DFT results

- silver sulphide (Ag2S) in #63, -1.5% equibiaxial strain in (001): GGA-PBEsol longest Ag–neighbour distance in the first coordination sphere 2.596 Å, strain perpendicular to the (001) plane 2.771 %
- TaTiN2 in P-6, +0.75% biaxial strain in the (0001) plane: GGA-PBEsol a 5.150 Å, c lattice constant 5.655 Å, density ρ 9.848 g/cc, mean nearest-neighbour distance 2.061 Å, smallest first-neighbour distance of titanium 2.115 Å, longest Ti–neighbour distance in the first coordination sphere 2.127 Å
- K2MgCrF6 in #139, at a pressure of 10 GPa: GGA-PBE volume strain εV -12.36 %
- ordered Mg0.75Zn0.25O in #12, +1% equibiaxial strain in (001): GGA-PBE average volume per atom 9.9 Å³ per atom